Compound; System; Functional; Remark; Result
free-standing HfO₂ slab (parent phase: antipolar orthorhombic Pbca, orientation: (100), cation layers: 6); indexed using lattice parameters 10.0, 5.2 and 5.0 Å, applied biaxial strain of -3%, nothing adsorbed; HSE06 on r2SCAN+rVV10 geometries; "not checked against measurements; it may have no barrier to the lower form; only metastable"; "surface energy per unit area (mean of both faces, relative to the equally strained crystal) 1.94 J m-2; E_rel (ref. bulk m-phase, P21/c, at zero strain) 646.3 meV per cation; absolute vacuum-level difference between the two surfaces 0.00 eV"
isolated slab with 3 metal-atom layers built from bulk P21/c Hf₀.₅Zr₀.₅O₂ in the (100) orientation; Hf and Zr alternating from plane to plane, clean and uncapped; HSE06 on r2SCAN+rVV10 geometries; "not checked against measurements; it may have no barrier to the lower form; only metastable"; "surface energy per unit area (mean of both faces) 2.07 J m-2; energy difference E − E_m (m: bulk monoclinic P21/c phase) 1181.0 meV per cation; absolute vacuum-level difference between the two surfaces 1.21 eV"
isolated slab with 5 metal-atom layers built from bulk P21/c ZrO₂ in the (111) orientation; uncapped, biaxial strain: +1.5%; r2SCAN on r2SCAN+rVV10 geometries; not checked against measurements; "surface energy per unit area (mean of both faces, relative to the equally strained crystal) 1.39 J m-2; E_rel (ref. bulk m-phase, P21/c, at zero strain) 451.4 meV per cation; parent-crystal energy at the film's strain, referenced to the bulk monoclinic P21/c phase at zero strain 8.6 meV per cation; absolute vacuum-level difference between the two surfaces 0.00 eV"
freestanding (100)-oriented cubic fluorite CeO₂ (Fm-3m) film 6 cation layers thick; H₂O adsorbed on both faces, 3 per 29 Å² on each; r2SCAN+rVV10; this method missed its lab check; "surface energy per unit area (mean of both faces, relative to the crystal and free H2O at 0 K) -0.33 J m-2; binding energy per adsorbed H₂O relative to the pristine film (negative for favorable binding) -1.379 eV"
free-standing wz-AlN(112̄0) (bulk space group P6_3mc, thickness of 8 cation layers); adsorbate-free; LDA on r2SCAN+rVV10 geometries; not checked against measurements; "surface energy per unit area (mean of both faces) 2.58 J m-2; total energy with respect to the bulk wurtzite structure (space group P63mc) 537.6 meV per cation; absolute vacuum-level difference between the two surfaces 0.01 eV"